Calculated properties

[DFT (r2SCAN)] CuRhDy₂ (Fm3̄m), (211) facet: surface energy γ = 1.3 J/m²
[DFT (r2SCAN)] CrGa₅Mn₄Li₅Te₁₅ (Cm) (remark: the magnetic order is undecided): largest atom-resolved magnetic moment = 4.36 μB, Js = 0.05 T, ferromagnetic stabilization energy relative to the lowest competing magnetic order = -38 meV per magnetic atom
[DFT (r2SCAN)] Ir₃ThB (Pm3̄m), (110) facet: surface energy γ = 1.8 J/m²
[DFT (r2SCAN)] PbCoPa (F4̄3m), (110) facet, no spin: surface energy γ = 1.2 J/m²
[DFT (r2SCAN)] MgHf2TiN4 (R-3m): G = 162 GPa, Young's modulus = 393 GPa
[DFT (r2SCAN)] Ca2Mg2Zn15 (R-3m), spin-orbit: if heavy: electrical resistivity of a square nanowire 8 nm wide at 300 K (r2SCAN, with any SOC correction) = 31.0 uOhm cm
[DFT (r2SCAN)] BeLi₂Si₄C₈ (Imm2): formation energy from the elements = 0.5 eV/atom
[DFT (r2SCAN)] La4RuCI2 (P-3m1): formation energy from the elements = -0.9 eV/atom
[DFT (r2SCAN)] TaSnInO₆ (P312): B0 = 224 GPa
[r2SCAN with spin-orbit coupling] ordered Ge₀.₅Si₀.₅Se (P2₁/m): E_inv (r2SCAN, negative for inverted bands) = 0.24 eV
[r2SCAN+rVV10] Cd₂AsI (Pmn2₁): B0 = 21 GPa
[Boltzmann equation in r2SCAN] Sn₄AlGaRb₂ (Cc), temperature: 300: directionally averaged lattice thermal conductivity κL at 300 K from the r2SCAN phonon BTE = 0.53 W m-1 K-1, minimum principal component of κph(300 K) from the BTE at the r²SCAN level = 0.38 W m-1 K-1, lattice thermal conductivity anisotropy ratio κ_max/κ_min at 300 K (BTE, r2SCAN) = 1.65, mean ratio of phonon line width to phonon frequency at 300 K (DFT-BTE, r2SCAN) = 4.35 %, relative coherence contribution to the lattice thermal conductivity at 300 K (BTE, r2SCAN) = 28.15 %
[DFT (r2SCAN)] PdSbAs (P2₁3), (210) facet: surface energy γ = 0.9 J/m²
[hybrid DFT (HSE06)] ZnGa2SnP4 (I-4): theoretical direct gap Eg^dir = 1.89 eV
[r2SCAN+rVV10] CdSi₅As₂ (P4̄m2): total magnetic moment per atom = 0.0 μ_B/atom
[r2SCAN+D4 with the gap of HSE06] CuLiTe (R3̄m): shortest wavelength with anomalous dispersion in a waveguide = 770 nm
[hybrid DFT (HSE06)] Al₂O₃ (C2/m): theoretical direct gap Eg^dir = 6.50 eV; vs experimental value: Al2O3 (α (sapphire), R-3c): band gap 8.8 eV
[DFT (r2SCAN)] AgHgZnInSeS3 (Pc): total magnetic moment per atom = 0.0 μ_B/atom
[a photodiode's simulation (drift-diffusion, with HSE06's gap and AMSET on r2SCAN's bands)] Sn₂BaO₅ (Pbam), wavelength: 266, thickness: 1000, diameter: 30, bias: 2, gap: HSE06, bands: semilocal: PD bandwidth = 17.56 GHz, photodiode quantum efficiency (QE) at 266 nm = 100 %, bandwidth × quantum efficiency = 17.56 GHz, photocurrent density at saturation = 1902.3 A/cm²
[hybrid DFT (HSE06)] Mg2CdZnSe4 (I-42m): theoretical direct gap Eg^dir = 2.72 eV, theoretical band gap including spin-orbit coupling = 2.58 eV
[r2SCAN, at 0 K, by one route] CrFe₃Bi₄O₁₂ (P1): spontaneous polarization Ps = 77.2 μC cm⁻²
[DFT (r2SCAN)] Fe3Rh (Fm-3m), (210) surface: vacuum work function = 4.2 eV
[DFT (PBEsol)] V₂TiSc (Fm3̄m): formation energy from the elements = 0.2 eV/atom
[DFT (r2SCAN)] RuNiLaP₂ (I4̄m2), (116) facet: surface energy γ = 1.2 J/m²
[DFT (r2SCAN)] ScTiCuAl4Si (Pmm2): G = 77.3 GPa, Young's modulus = 188 GPa
[DFT (r2SCAN)] ThYB₅ (P2₁/c), (111̄) facet: surface energy γ = 1.6 J/m²
[hybrid DFT (HSE06)] Zr₂SrLi₂N₄ (R3̄m): atomic volume = 12 Å^3/atom
[r2SCAN+U] Ag4WO5 (I-4), (100) surface: ionization potential (IP) = 5.1 eV
[hybrid DFT (HSE06)] InAgS₂ (Fd3̄m): total magnetic moment per atom = 0.0 μ_B/atom
[hybrid DFT (HSE06)] Pt₂ZnO₅ (Pmn2₁): theoretical direct gap Eg^dir = 2.14 eV, calculated density = 10.30 g cm⁻³, signed distance to the hull of all other phases (positive above) = 24 meV/atom
[r2SCAN+U] V₂Cu₅O₈ (P1̄): G = 18 GPa, Young's modulus = 48 GPa
[DFT (r2SCAN)] Cu₃Nb (Cmcm): mean linear thermal expansion coefficient at 300 K within the full quasi-harmonic approximation (r2SCAN) = 11.8 ×10⁻⁶ K⁻¹, r²SCAN fraction of the positive part of CTE(300 K) compensated by modes with γi < 0 = 0.00 %, thermal stress σth per kelvin on Si (α from r2SCAN) = 2.38 MPa/K